Simulation summary

Methanesulfonic acid adsorbed on amorphous SiO2 with 4.1 OH/nm² (cell footprint 1.45 nm²) was studied in transition-state theory on HSE06-D3(BJ)//r²SCAN+rVV10 (remark: not checked against measurements; one patch of a glass that a learned potential made; the slab has a lower form), where its Arrhenius activation energy for molecular desorption (250 °C) equals 1.24 eV, its log10 of the molecular desorption rate constant in s⁻¹ at 150 °C equals 3.4, its log10 of the molecular desorption rate constant in s⁻¹ at 250 °C equals 6.2, its log10 of the molecular desorption rate constant in s⁻¹ at 350 °C equals 8.1 and its log10 of the molecular desorption rate constant in s⁻¹ at 450 °C equals 9.5.
HfCl4 adsorbed on a full inhibitor layer of CF3COOH (bound by CF3COOH + NH2* → C2O2F3* + NH3; 3.4 per nm²) on NH2/NH-terminated amorphous Si3N4 (4.3 NH2/nm², 4.3 NH/nm²) (cell footprint 1.16 nm²) was studied in transition-state theory on optB88-vdW//r²SCAN+rVV10 (remark: not checked against measurements; one patch of a glass that a learned potential made; the slab has a lower form; with estimated vibrations), where its Arrhenius activation energy for molecular desorption (250 °C) equals 1.01 eV, its log10 of the molecular desorption rate constant in s⁻¹ at 150 °C equals 6.8, its log10 of the molecular desorption rate constant in s⁻¹ at 250 °C equals 9.1 and its log10 of the molecular desorption rate constant in s⁻¹ at 350 °C equals 10.7.
Within transition-state theory on optB88-vdW//r²SCAN+rVV10, N,N-dimethylaniline adsorbed on amorphous Al2O3 with 7.2 OH/nm² (cell footprint 1.11 nm²) (remark: not checked against measurements; one patch of a glass that a learned potential made; the slab has a lower form) is found to have an Arrhenius activation energy for molecular desorption (250 °C) of 1.40 eV, a log10 of the molecular desorption rate constant in s⁻¹ at 150 °C of 2.7, a log10 of the molecular desorption rate constant in s⁻¹ at 250 °C of 5.9, a log10 of the molecular desorption rate constant in s⁻¹ at 350 °C of 8.0 and a log10 of the molecular desorption rate constant in s⁻¹ at 450 °C of 9.5.
Within transition-state theory on rev-vdW-DF2//r²SCAN+rVV10, (diisopropylamino)silane adsorbed on bare Ru(0001) (1.01 nm² cell) (remark: this method missed its lab check on desorption; a lower, reacted state exists) is found to have an Arrhenius activation energy for molecular desorption (250 °C) of 0.82 eV, a log10 of the molecular desorption rate constant in s⁻¹ at 150 °C of 8.2, a log10 of the molecular desorption rate constant in s⁻¹ at 250 °C of 10.1, a log10 of the molecular desorption rate constant in s⁻¹ at 350 °C of 11.4 and a log10 of the molecular desorption rate constant in s⁻¹ at 450 °C of 12.2.